First-principles data

When the scandium zinc nitride Sc3ZnN (space group Pm-3m) is calculated with RPA on RPBE's orbitals, for r²SCAN's lowest face, the surface formation energy calculated within the random-phase approximation (RPA) is 1.54 J/m².

When intermetallic CaIn (space group Pm-3m) is calculated with RPA on RPBE's orbitals, for r²SCAN's lowest face, the surface formation energy calculated within the random-phase approximation (RPA) is 0.74 J/m².

When L10 CdPt is calculated with RPA on RPBE's orbitals, for r²SCAN's lowest face, the surface formation energy calculated within the random-phase approximation (RPA) is 1.45 J/m².

We ran RPA on RPBE's orbitals, for r²SCAN's lowest face on CsCl-type InPd and found that its surface formation energy calculated within the random-phase approximation (RPA) is 1.19 J/m².

We ran RPA on RPBE's orbitals, for r²SCAN's lowest face on intermetallic NbMo (space group Cmmm) and found that its surface formation energy calculated within the random-phase approximation (RPA) is 2.95 J/m².

We ran RPA on RPBE's orbitals, for r²SCAN's lowest face on B2 RuAl (space group Pm-3m) and found that its surface formation energy calculated within the random-phase approximation (RPA) is 2.58 J/m².

We ran RPA on RPBE's orbitals, for r²SCAN's lowest face on intermetallic Os3PtAl4 (space group Pmmm) and found that its surface formation energy calculated within the random-phase approximation (RPA) is 2.57 J/m².

We ran RPA on RPBE's orbitals, for r²SCAN's lowest face on intermetallic ScRuAl (space group P4/nmm) and found that its surface formation energy calculated within the random-phase approximation (RPA) is 1.00 J/m².

We ran RPA on RPBE's orbitals, for r²SCAN+rVV10's lowest face on the hafnium boride Hf2B3 (space group R-3m) and found that its surface formation energy calculated within the random-phase approximation (RPA) is 2.24 J/m².

We ran RPA on RPBE's orbitals, for r²SCAN+rVV10's lowest face on galena (lead(II) sulfide) and found that its surface formation energy calculated within the random-phase approximation (RPA) is 0.41 J/m².

When ordered Ta0.5Nb0.5C (space group R-3m) is calculated with RPA on RPBE's orbitals, for r²SCAN's lowest face, the surface formation energy calculated within the random-phase approximation (RPA) is 1.98 J/m².

We ran RPA on RPBE's orbitals, for r²SCAN+rVV10's lowest face on Ruddlesden-Popper barium orthoplumbate (space group I4/mmm) and found that its surface formation energy calculated within the random-phase approximation (RPA) is 0.69 J/m².